First-principles data

According to PBEsol, NpSbTe (#129) has a cell parameter a of 4.250 Å and a c of 8.797 Å. At the r2SCAN level, Sc2Pd2Ge3 (Cmcm) shows a cell parameter a of 4.028 Å, a cell parameter along the b axis of 17.63 Å, a c of 6.922 Å, a mass density of 7.036 g cm⁻³, a mean distance to the closest neighbouring atom of 2.580 Å and a separation of the closest pair of atoms of 2.404 Å.